- Bi2Ru6Ti4SbAs (Cm): DFT-HSE06 energy of mixing from Ti2Ru3BiSb and Ti2Ru3BiAs in the R3m structure 3.886 meV/atom